orthorhombic Pt$_{6}$GeSi$_{2}$ in Cmmm / SCAN (remark: doubtful: it includes the strain energy of another functional's geometry) / E − E(Fmmm ordering): -4.049 meV/atom
hexagonal VAu$_{3}$ in P6$_{3}$/mmc / DFT (PBEsol) (remark: not the ground state) / density of states within about 0.2 eV of the Fermi energy: 1.076 states/eV per atom / spin polarization near the Fermi level: 51.12 % / G$_{Hill}$: 38.67 GPa / E$_{VRH}$: 107.6 GPa / stiffness matrix element C11: 207.4 GPa / stiffness matrix element C12: 152.6 GPa
monoclinic BaVI$_{4}$ in P2/m / BEEF-vdW / G$_{Hill}$: 5.37 GPa / E$_{VRH}$: 13.71 GPa / maximum local spin moment: 2.704 μ_B / Voigt-Reuss-Hill Poisson ratio ν$_{VRH}$: 0.278
orthorhombic MgTi$_{3}$Ir$_{2}$NiIn$_{2}$ in Amm2 / SevenNet-0 (machine-learned potential) (remark: without LO-TO splitting) / highest Γ-point phonon frequency: 290 cm-1